Simulation summary

CaCrP4O12 (C2/c) / r2SCAN+U shifted to the HSE06 gap / n∞ 1.57 / electronic part of the relative permittivity (εel) 2.46 / RI at 589 nm 1.58 / static electronic birefringence 0.027 / birefringence at 589 nm 0.029 / reciprocal dispersive power 74
Ag3AlS3 (P21/c) / r2SCAN shifted to the HSE06 gap / n∞ 2.55 / electronic part of the relative permittivity (εel) 6.50 / RI at 589 nm 2.82 / static electronic birefringence 0.137 / birefringence at 589 nm 0.222 / direct optical absorption onset E_onset at 1 μm⁻¹ 1.94 eV
Al10Si2O19 (Pm) / r2SCAN shifted to the HSE06 gap / n∞ 1.60 / electronic part of the relative permittivity (εel) 2.55 / RI at 589 nm 1.61 / static electronic birefringence 0.015 / birefringence at 589 nm 0.015 / reciprocal dispersive power 77
orthorhombic barium zirconate (Imma, No. 74) / r2SCAN shifted to the HSE06 gap / n∞ 2.04 / electronic part of the relative permittivity (εel) 4.16 / RI at 589 nm 2.08 / static electronic birefringence 0.001 / birefringence at 589 nm 0.001 / reciprocal dispersive power 36; vs lab value: BaZrO3 (Pm-3m): electronic permittivity = 4
orthorhombic NaLaZr2O6 (Imm2, No. 44) / r2SCAN shifted to the HSE06 gap / n∞ 2.02 / electronic part of the relative permittivity (εel) 4.07 / RI at 589 nm 2.06 / static electronic birefringence 0.024 / birefringence at 589 nm 0.025 / reciprocal dispersive power 35
perovskite strontium hafnium sulfide (Pnma, No. 62) / r2SCAN shifted to the HSE06 gap / n∞ 2.65 / electronic part of the relative permittivity (εel) 7.03 / RI at 589 nm 2.99 / static electronic birefringence 0.041 / birefringence at 589 nm 0.059 / direct optical absorption onset E_onset at 1 μm⁻¹ 2.38 eV
rhombohedral Bi2MgInO6 (R3, No. 146) / r2SCAN shifted to the HSE06 gap / n∞ 2.51 / electronic part of the relative permittivity (εel) 6.30 / RI at 589 nm 2.59 / static electronic birefringence 0.137 / birefringence at 589 nm 0.395 / direct optical absorption onset E_onset at 1 μm⁻¹ 1.14 eV
RbKIn2O2 (Cm) / r2SCAN shifted to the HSE06 gap / n∞ 2.30 / electronic part of the relative permittivity (εel) 5.28 / RI at 589 nm 2.83 / static electronic birefringence 0.261 / birefringence at 589 nm 0.487 / direct optical absorption onset E_onset at 1 μm⁻¹ 1.81 eV
trigonal Bi4SnSe7 (P-3m1, No. 164) / r2SCAN+rVV10 shifted to the HSE06 gap / n∞ 4.30 / electronic part of the relative permittivity (εel) 18.4 / RI at 589 nm 5.63 / static electronic birefringence 0.180 / birefringence at 589 nm 0.940 / direct optical absorption onset E_onset at 1 μm⁻¹ 1.13 eV
Ra2ZnSb2 (Ibam) / r2SCAN+rVV10 shifted to the HSE06 gap / n∞ 3.19 / electronic part of the relative permittivity (εel) 10.2 / RI at 589 nm 3.99 / static electronic birefringence 0.213 / birefringence at 589 nm 0.408 / direct optical absorption onset E_onset at 1 μm⁻¹ 1.26 eV
monoclinic GaCr5S8 (Cm, No. 8) / r2SCAN shifted to the HSE06 gap / n∞ 3.01 / electronic part of the relative permittivity (εel) 9.04 / RI at 589 nm 3.50 / static electronic birefringence 0.164 / birefringence at 589 nm 0.292 / direct optical absorption onset E_onset at 1 μm⁻¹ 2.33 eV
triclinic C16H32N4O8S2 (P-1, No. 2) / r2SCAN+rVV10 shifted to the HSE06 gap / n∞ 1.69 / electronic part of the relative permittivity (εel) 2.86 / RI at 589 nm 1.73 / static electronic birefringence 0.220 / birefringence at 589 nm 0.262 / reciprocal dispersive power 22
triclinic Ba3Ge2B6O16 (P-1, No. 2) / r2SCAN shifted to the HSE06 gap / n∞ 1.70 / electronic part of the relative permittivity (εel) 2.90 / RI at 589 nm 1.72 / static electronic birefringence 0.024 / birefringence at 589 nm 0.025 / reciprocal dispersive power 71
molybdenum(VI) oxide-II / r2SCAN+rVV10 shifted to the HSE06 gap / n∞ 2.32 / electronic part of the relative permittivity (εel) 5.39 / RI at 589 nm 2.41 / static electronic birefringence 0.243 / birefringence at 589 nm 0.277 / reciprocal dispersive power 20; vs lab value: MoO3 (Pnma): refractive index = 2.3, electronic permittivity = 5.7
monoclinic CsRbTl2Br4 (P2/m, No. 10) / r2SCAN+rVV10 shifted to the HSE06 gap / n∞ 1.86 / electronic part of the relative permittivity (εel) 3.47 / RI at 589 nm 1.92 / static electronic birefringence 0.017 / birefringence at 589 nm 0.020 / reciprocal dispersive power 22
rhombohedral Rb2CaMnI6 (R-3, No. 148) / r2SCAN+U+rVV10 shifted to the HSE06 gap / n∞ 1.93 / electronic part of the relative permittivity (εel) 3.72 / RI at 589 nm 1.99 / static electronic birefringence 0.010 / birefringence at 589 nm 0.010 / reciprocal dispersive power 21